Formula & Space group & System & Functional & Result \\
\hline
ZnSnS2 & P-6m2, hexagonal & 0.5 GPa & rev-vdW-DF2 & change in volume -2.704 % \\
Ca2PtZn & Amm2, orthorhombic & +1.6% uniaxial strain parallel to [010] & PET-MAD-S 1.6 (machine-learned potential) & volume 24.5 Å³ per atom \\